DFT results

[PBEsol] double perovskite Ba2MgTeO6: static relative permittivity = 15.2
[r2SCAN] monoclinic CaZrGeO5 [C2/c, monoclinic], +1.6% biaxial strain in the (001) plane: static relative permittivity = 21.4
[PBEsol] orthorhombic CdZn2Se3 [Imm2, orthorhombic], at 2 GPa (remark: doubtful): static relative permittivity = 10.4
[r2SCAN] AgPbTeF [P4/nmm], at 6 GPa: static relative permittivity = 39.7
[r2SCAN+D3(BJ)] tetragonal Cs2Rb2OAt2 [I4/mmm, tetragonal]: static relative permittivity = 6.7
[PBEsol] monoclinic InGa3Al2P6 [Cm, monoclinic]: static relative permittivity = 12.2
[PBEsol] cubic barium yttrium oxide [Fd-3m, cubic]: static relative permittivity = 15.6
[PBEsol] orthorhombic SrAgPO4 [Cmcm, orthorhombic]: static relative permittivity = 10.1
[PBEsol] trigonal InCdGaF6 [P312, trigonal], +1.2% biaxial strain in the (0001) plane: static relative permittivity = 11.4
[PBEsol] CsLiZn2P2 [P-3m1] (remark: doubtful): static relative permittivity = 18.1
[PBEsol] trigonal Sc3InY2N6 [P3m1, trigonal] (remark: doubtful): static relative permittivity = 59.3
[PBEsol] monoclinic MgCd2HgS4 [Pm, monoclinic], -1.2% uniaxial strain along [001] (remark: doubtful): static relative permittivity = 10.4
[r2SCAN] chalcopyrite silver aluminum sulfide, -1% uniaxial strain along [001]: static relative permittivity = 7.6
[r2SCAN] rhombohedral cadmium sulfide [R3m, rhombohedral]: static relative permittivity = 9.0 [experimental value: CdS (P63mc): static permittivity 9.53 (single crystal, SAW substrate)]
[PBEsol] hexagonal NaBeP [P-6m2, hexagonal]: static relative permittivity = 11.2
[PBEsol] Cd3ZnSe4 [P-43m] (remark: doubtful): static relative permittivity = 13.0
[PBEsol] tetragonal BaPb3O4 [I4mm, tetragonal]: static relative permittivity = 17.5
[PBEsol] rhombohedral Mg6SeTe5 [R3, rhombohedral]: static relative permittivity = 8.0
[r2SCAN] cubic Na2PdH6 [Fm-3m, cubic], +3% uniaxial strain along [001]: static relative permittivity = 7.2
[SG4] RbNaMg2Sb2 [P4mm] (remark: doubtful): static relative permittivity = 14.9
[PBEsol] cubic NaAg3TiS4 [P-43m, cubic]: static relative permittivity = 7.7
[PBEsol] ZnTiO3 [P-1], +1% biaxial strain in the (001) plane: static relative permittivity = 19.6 [experimental value: unstrained ZnTiO3 (ilmenite, R-3): static permittivity 19 (ceramic, microwave, 10 GHz)]
[r2SCAN+D3(BJ)-ATM] orthorhombic Be3CdSe2Te2 [Fmm2, orthorhombic]: static relative permittivity = 9.2
[PBEsol] rhombohedral Rb3LuBr6 [R-3, rhombohedral]: static relative permittivity = 6.1